{"compound": "BiInSe₂Te", "space_group": "R3m", "method": "LDA (VWN)", "remark": "doubtful: the gap is so narrow that the bands may be inverted", "orientationally averaged effective hole mass (harmonic average) [mₑ]": 0.278}